BN (F-43m), Fe on B's site at the intrinsic stacking fault on (111), charge 0 | r²SCAN (remark: not checked against measurements; the reference site may not be converged; the guest's magnetic state differs between sites) | segregation energy at the site closest to the fault plane (negative = bound): -0.125 eV | ΔE_seg (most favorable site near the fault, negative = segregation favored): -0.188 eV | change in fault energy per 1% of sites, estimated for a dilute random solid solution: 1.8 mJ/m²
gaseous MoOCl(NEtMe), name: chloro(ethylmethylamido)oxomolybdenum | ωB97M-V//ωB97X-D3(BJ) (remark: a ground state's spin is unsure; spin-contaminated) | energy of the relaxed cation relative to the cation at the neutral geometry: -0.45 eV
5-layer stack of WSe2 in AbA BcB CbC AcA CbC stacking, sites lettered from the bottom, anions in capitals | optB86b-vdW (remark: not checked against measurements) | interlayer spacing between layers 1 and 2 from the bottom (nearest atomic planes): 3.198 angstrom | interlayer spacing between layers 2 and 3 from the bottom (nearest atomic planes): 3.187 angstrom | interlayer spacing between layers 3 and 4 from the bottom (nearest atomic planes): 3.199 angstrom | interlayer spacing between layers 4 and 5 from the bottom (nearest atomic planes): 3.199 angstrom
OH-terminated α-cristobalite SiO2(101) with 4.9 single Si-OH groups per nm², band of the Hf-Cl stretch of Cl bonded to Hf (one mode per cell) at the reacting site after the step Hf-O-H* + HfCl4 → Hf-O-HfCl3* + HCl (earlier: HfCl4 binds at O-H and loses Cl as HCl, then H2O replaces the grafted group's Cl with OH, releasing HCl (three times)), 1.6 nm² cell | GGA-PBEsol (remark: not checked against measurements; the product may have lower forms; less sure, as it couples to atoms that were held; rough, from few k-points) | I_IR per cell (in-plane, x + y): 72 km/mol
monoclinic Co2Al9 (P21/c), r2SCAN structure, axes a < b < c | r²SCAN + Boltzmann transport with a constant mean free path (remark: not checked against measurements) | relative resistivity change in a transverse magnetic field (orbital effect, averaged over three axes, B times mean free path of 100 T nm): 3.2 % | relative resistivity change in a transverse magnetic field (orbital effect, averaged over three axes, B times mean free path of 1000 T nm): 67 % | orbital magnetoresistance with field parallel to current (average of three axes, B times mean free path = 100 T nm): 1.7 % | orbital magnetoresistance with field parallel to current (average of three axes, B times mean free path = 1000 T nm): 31 %
splitting of an adsorbed C2H2 molecule into 2 CH adspecies on Si/Ti-terminated Ti5Si3(0001) | harmonic transition-state theory on rev-vdW-DF2 (remark: this method missed its lab check on barriers; the program warned about an electronic state; the saddle has no imaginary mode on a rigid slab; the barrier may be too low, as DFT didn't follow the whole path) | log10 of the forward rate constant in s⁻¹ at 200 °C: -5.4 | log10 of the forward rate constant in s⁻¹ at 300 °C: -2.0 | log10 of the forward rate constant in s⁻¹ at 400 °C: 0.3 | log10(k_rev/s⁻¹) at 300 °C, per site at unit coverages: 0.3
SiCl2I2 adsorbed on Ru/Si-terminated CsCl-type RuSi(110) | rev-vdW-DF2 (remark: some starts fell apart, so it may be short-lived) | ΔE_ZPE upon adsorption: 0.01 eV | net atoms-in-molecules (AIM) charge of the adsorbate: 0.07 e | adsorption-induced work function change at a coverage of one adsorbate per 0.97 nm²: -0.69 eV | wavenumber of the stiffest harmonic adsorbate mode: 558 1/cm
Re(0001) with 3.8×10¹⁴ cm⁻² Cl adsorbed on the terrace, etch step *ReCl3 + *Cl → ReCl4(g) (the Re is an adatom, and takes Cl from the terrace), 1.05 nm² cell | rev-vdW-DF2//r²SCAN+rVV10 (remark: not checked against measurements; the open-shell product is less sure; the path was followed in a higher electronic state) | energy change on desorption of the gaseous product: 5.05 eV
amorphous HfO2 with 6.7 OH per nm², reaction HfCl4 → HfCl3* + Cl* at a full inhibitor layer of HCOOH (bound by HCOOH + OH* → CHO2* + H2O; 6.7 per nm²), less one molecule per cell,, 1.19 nm² cell, gas at 10 Pa | transition-state theory on rev-vdW-DF2//r²SCAN+rVV10 (remark: not checked against measurements; from a constrained structure, not a true saddle; one patch of a glass that a learned potential made; other bonds change too; the product can fall back, so it assumes a further step that takes 1 s; with estimated vibrations) | log10 of net reaction events per site per second at 150 °C, disregarding competing reactions: -3.2 | log10 of net reaction events per site per second at 250 °C, disregarding competing reactions: -3.0 | log10 of net reaction events per site per second at 350 °C, disregarding competing reactions: -4.0
TiN(111) + 1 ML O (next-layer N sites) + 1/3 ML H (on O), reaction O-H* + MoO2Br2 → O-MoOBr2(OH)*, 0.93 nm² cell | r²SCAN+rVV10 | d_TS(H–O) of the bond formed in the reaction: 1.32 angstrom | d_TS(Mo–O) of the bond formed in the reaction: 2.71 angstrom | d_TS(O–H) of the bond cleaved in the reaction: 1.09 angstrom | lower limit of the transition-state imaginary frequency: 221 1/cm
gas-phase reaction Hf(MeCp)(OH)3 → Hf(MeCp)(OH)2 + OH | a collision-limit estimate on r²SCAN-D4//PBE0-D3(BJ) (remark: not checked against measurements) | log10 of an upper bound on the high-pressure rate constant in s⁻¹ at 200 °C: -37.6 | log10 of an upper bound on the high-pressure rate constant in s⁻¹ at 300 °C: -28.0 | log10 of an upper bound on the high-pressure rate constant in s⁻¹ at 400 °C: -21.2
gaseous SnH2(vinyl), name: dihydrido(vinyl)tin | binary-encounter-Bethe (BEB) theory on Hartree-Fock orbitals with an ωB97M-V threshold (remark: not checked against measurements) | Maxwellian-averaged ionization rate coefficient at an electron temperature of 2 eV: 6e-16 m³/s | Maxwellian-averaged ionization rate coefficient at an electron temperature of 3 eV: 3.6e-15 m³/s | Maxwellian-averaged ionization rate coefficient at an electron temperature of 5 eV: 1.9e-14 m³/s | Maxwellian-averaged ionization rate coefficient at an electron temperature of 10 eV: 8.3e-14 m³/s
amorphous In-Zn oxide (In:Zn = 5:1), In atom (bonded to 5 O at 2.08 to 2.24 Å) (the lower in coupling of 2 such), defect-free, quenched sample 2 | r²SCAN (remark: such values missed their lab check, which had only other elements; a learned potential made the glass) | indium-115 quadrupolar coupling C_Q: 242 MHz | asymmetry η_Q of the quadrupole coupling tensor: 0.46
OH-terminated amorphous Al2O3 (7.2 OH nm⁻²), Ga atom (bonded to 3 C, and to O of the surface) of intact adsorbed GaMe3, coverage 0.90 per nm² | r²SCAN+rVV10 (remark: one small patch, and a learned potential made the glass; the surface is metastable, as it has a lower form; a bond of the surface opens) | shortest Ga–C bond: 1.97 angstrom | longest Ga–C bond: 1.99 angstrom | Ga–O bond length to the surface: 2.06 angstrom | vertical distance above the highest heavy atom of the adsorbate-free surface: 1.1 angstrom
amorphous InSnZnO with metal composition In:Sn:Zn = 4:1:1 in atomic ratio | r²SCAN (remark: a learned potential made the glass; not checked against measurements) | average effective electron mass: 0.195 mₑ | high-frequency dielectric constant: 4.49 | density: 6.72 g/cm³
gaseous InCl2(NMe3)⁻, singlet, anion of: dichloro(trimethylamine)indium | ωB97X-D3(BJ) | center-to-ligand In-Cl separation: 2.600 angstrom | In–N distance: 2.749 angstrom | angle between two In–Cl bonds: 100 ° | chlorine–indium–nitrogen angle: 82 °